First-principles data

## titanium aluminide (space group P-6m2)
PBE results
density of states within about 0.2 eV of the Fermi energy: 1.248 states/eV per atom
average electron speed at the Fermi level: 2.943 10⁵ m/s

## Pd (space group Fm-3m)
LDA results
density of states within about 0.2 eV of the Fermi energy: 2.045 states/eV per atom
average electron speed at the Fermi level: 3.098 10⁵ m/s
direction-averaged Drude plasma frequency: 7.692 eV
ρ_0λ averaged over transport directions: 3.954 10⁻¹⁶ Ω m²
experiment: plasma energy = 5.5 eV

## Na2Al2SiGe (space group P4mm)
revPBE results
density of states within about 0.2 eV of the Fermi energy: 0.151 states/eV per atom

## Cu3Zn2 (space group R-3m), +4.5% biaxial strain in the (0001) plane
PBE results
remark: doubtful
density of states within about 0.2 eV of the Fermi energy: 0.336 states/eV per atom

## NiAuSn8 (space group C222), -2% biaxial strain in the (001) plane
r2SCAN results
remark: doubtful
density of states within about 0.2 eV of the Fermi energy: 0.357 states/eV per atom
strain energy per atom: 9.318 meV atom⁻¹

## SnSi9 (space group R3m), constrained to the GeSi9 lattice
PBEsol results
density of states within about 0.2 eV of the Fermi energy: 0.095 states/eV per atom

## Mn2PBr (space group R3m)
PBE results
remark: not the ground state
density of states within about 0.2 eV of the Fermi energy: 0.724 states/eV per atom
average electron speed at the Fermi level: 1.828 10⁵ m/s
spin polarization ratio near the Fermi energy: -65.46 %
maximum local spin moment: 4.127 μ_B

## PdNi3Si4 (space group Pm), -1.2% uniaxial strain along [001]
r2SCAN results
density of states within about 0.2 eV of the Fermi energy: 0.242 states/eV per atom
strain energy per atom: 1.006 meV atom⁻¹
uniaxial stress (+ tensile, − compressive): -2.020 GPa

## C40 tantalum digermanide, uniaxial strain ε = -0.5% along [0001]
r2SCAN results
density of states within about 0.2 eV of the Fermi energy: 0.337 states/eV per atom
strain energy per atom: 0.562 meV atom⁻¹
uniaxial stress (+ tensile, − compressive): -2.066 GPa

## Au2PbHfO4 (space group P-3m1)
PBEsol results
remark: doubtful
density of states within about 0.2 eV of the Fermi energy: 0.175 states/eV per atom

## Ti3VAl2C2 (space group P3m1), -1% isotropic strain within the (0001) plane
r2SCAN results
density of states within about 0.2 eV of the Fermi energy: 0.381 states/eV per atom
strain energy per atom: 2.802 meV atom⁻¹
mean biaxial stress (tension positive): -3.502 GPa

## TiSeN2S (space group I-4m2)
PBE results
density of states within about 0.2 eV of the Fermi energy: 0.680 states/eV per atom

## HfZrAs3Se (space group P4mm), +3% equibiaxial strain in (110), other strain components zero
PBE results
density of states within about 0.2 eV of the Fermi energy: 0.198 states/eV per atom
strain energy per atom: 28.02 meV atom⁻¹
mean biaxial stress (tension positive): 6.975 GPa

## AuNiO2 (space group P-4m2)
PBE results
density of states within about 0.2 eV of the Fermi energy: 0.621 states/eV per atom

## Ca2ZrTaO6 (space group P4/mmm)
PBEsol results
density of states within about 0.2 eV of the Fermi energy: 0.214 states/eV per atom

## VMo2Si6 (space group Fmmm), +1.5% isotropic strain within the (100) plane
PBE results
density of states within about 0.2 eV of the Fermi energy: 0.358 states/eV per atom
strain energy per atom: 8.855 meV atom⁻¹
mean biaxial stress (tension positive): 6.860 GPa

## beta-tin
PBE results
density of states within about 0.2 eV of the Fermi energy: 0.466 states/eV per atom
average electron speed at the Fermi level: 12.93 10⁵ m/s

## HfCoNi2Si4 (space group Pm), uniaxial strain ε = -2% along [100]
LAK results
density of states within about 0.2 eV of the Fermi energy: 0.472 states/eV per atom

## ZrTiTa2Si4 (space group Pmm2), constrained to the ZrTiV2Si4 lattice
LDA results
density of states within about 0.2 eV of the Fermi energy: 0.468 states/eV per atom

## InBNP (space group P3m1)
rev-vdW-DF2 results
density of states within about 0.2 eV of the Fermi energy: 0.357 states/eV per atom

## Mn2NCl (space group P3m1), without spin polarization
PBE results
density of states within about 0.2 eV of the Fermi energy: 1.231 states/eV per atom
average electron speed at the Fermi level: 0.972 10⁵ m/s
energy referenced to the solution from a ferromagnetic initial guess: 437.3 meV per Mn atom

## Mn2FeNi (space group P4/mmm)
rSCAN results
density of states within about 0.2 eV of the Fermi energy: 0.583 states/eV per atom
average electron speed at the Fermi level: 3.813 10⁵ m/s
spin polarization ratio near the Fermi energy: -62.67 %
maximum local spin moment: 3.429 μ_B

## CsCl-type MgSc, uniaxial strain ε = -1.6% along [110]
PBEsol results
density of states within about 0.2 eV of the Fermi energy: 1.233 states/eV per atom
average electron speed at the Fermi level: 3.089 10⁵ m/s
strain energy per atom: 1.303 meV atom⁻¹
uniaxial stress (+ tensile, − compressive): -1.076 GPa

## Be2YNbSi2 (space group P-3m1), -1% isotropic strain within the (0001) plane
r2SCAN results
density of states within about 0.2 eV of the Fermi energy: 0.193 states/eV per atom

## PbC3 (space group P-4m2)
PBEsol results
density of states within about 0.2 eV of the Fermi energy: 0.367 states/eV per atom
average electron speed at the Fermi level: 6.649 10⁵ m/s

## yttrium dialuminide (space group Fd-3m)
r2SCAN results
density of states within about 0.2 eV of the Fermi energy: 0.529 states/eV per atom

## InGa2Bi3 (space group P3m1), +1.6% isotropic strain within the (0001) plane
PBEsol results
density of states within about 0.2 eV of the Fermi energy: 0.129 states/eV per atom
strain energy per atom: 3.692 meV atom⁻¹
mean biaxial stress (tension positive): 1.105 GPa

## Sn3Sb5 (space group Cm), constrained to the Bi3Sb5 lattice
PBEsol results
density of states within about 0.2 eV of the Fermi energy: 0.400 states/eV per atom

## CuCrTe2 (space group P-4m2), uniaxial strain ∥ [100]: +2%, transverse dimensions constant
LDA results
density of states within about 0.2 eV of the Fermi energy: 0.494 states/eV per atom
spin polarization ratio near the Fermi energy: 99.54 %
maximum local spin moment: 3.562 μ_B

## TiNbRu4 (space group F-43m)
PBE results
density of states within about 0.2 eV of the Fermi energy: 1.121 states/eV per atom

## cobalt aluminide (space group R-3m), -1% isotropic strain within the (0001) plane
LDA (VWN) results
density of states within about 0.2 eV of the Fermi energy: 1.007 states/eV per atom
average electron speed at the Fermi level: 3.355 10⁵ m/s
maximum local spin moment: 0.000 μ_B

## MoGeSi (space group I4mm), +1.2% isotropic strain within the (110) plane
PBE results
density of states within about 0.2 eV of the Fermi energy: 0.143 states/eV per atom